Computed values

At the vdW-DF-C09 level, the (11-20) surface of LiCdO2 (R-3m) (6.4 Å film) shows an electron work function of 5.52 eV.
At the revPBE level, the (100) surface of NbAs2 (C2/m) (8.1 Å film) shows an electron work function of 4.30 eV.